Calculated properties

crystal  space group  system  theory  computed smallest direct gap [eV]
PbZnTe2  -  two-dimensional structure, biaxially strained in plane by -0.5%  GGA-PBE  1.439
cubic CsGeBr3  Pm-3m  -  GW (G0W0 from PBE)  1.237
rhombohedral ordered Si1.5Ge1.5N4  No. 146  -  HSE06@PBE  4.705
GeC  R-3m  -  GFN1-xTB (tight binding)  1.329